Simulation summary

r²SCAN predicts that Cu2 F3 O1 (R-3) has a maximum local moment m_max of 1.12 μ_B and a magnetisation μ0M of 0.55 T.

r2SCAN+rVV10, averaged at 300 K predicts that Se2 Tl1 Y1 (R3m) has an avg. mh* of 0.32 m0.